| crystal | symmetry | functional | remark | magnetic moment [μB per atom] |
|---|---|---|---|---|
| palladium germanide Pd3Ge4 | No. 166 | GGA-PBEsol | - | 0.00 |
| intermetallic Rh2CoAl | No. 225 | r²SCAN | - | 0.75 |
| high-pressure orthorhombic FeP4 | - | r²SCAN | - | 0.00 |
| calcium tin selenide Ca2SnSe4 | No. 65 | r2SCAN+rVV10 | - | 0.00 |
| KZr5S8 | C2/m | r²SCAN | the magnetic order is undecided | 0.00 |
| orthorhombic SiAs2 | Pbam | r2SCAN+rVV10 | - | 0.00 |
| Hf4NiP | I422 | r²SCAN | - | 0.00 |
| molybdenum cobalt boride MoCoB2 | No. 62 | GGA-PBEsol | - | 0.00 |
| niobium carbide Nb3C | No. 59 | r²SCAN | - | 0.00 |
| silver gallium aluminum sulfide Ag2GaAlS4 | No. 82 | HSE | - | 0.00 |
| Ba4Rh3C5 | C2/m | r²SCAN | - | 0.00 |
| orthorhombic RhGe | - | r²SCAN | - | 0.00 |
| thallium niobium oxide TlNbO4 | No. 15 | r²SCAN | - | 0.00 |
| orthorhombic Ag2SO4 | No. 70 | r2SCANh | - | 0.00 |
| Sr7GeN6 | No. 60 | r²SCAN | - | 0.00 |
| strontium magnesium gallium nitride SrMg2Ga2N4 | No. 8 | r2SCANh | - | 0.00 |
| Sr4Pd5PtP6 | Immm | r²SCAN | - | 0.00 |
| Ca2Nb2O7 | P-31m | r²SCAN | - | 0.00 |
| intermetallic Zr2Hg | No. 139 | r²SCAN | - | 0.00 |
| Pd3S4 | R-3m | optB86b-vdW | - | 0.00 |
| thorium aluminum carbide Th2Al2C3 | No. 58 | GGA-PBEsol | - | 0.00 |
| hafnium aluminum phosphide Hf4AlP | No. 124 | r²SCAN | - | 0.00 |
| intermetallic YCu4Zn | No. 187 | r²SCAN | - | 0.00 |
| YZn11Al | C2/m | r²SCAN | - | 0.00 |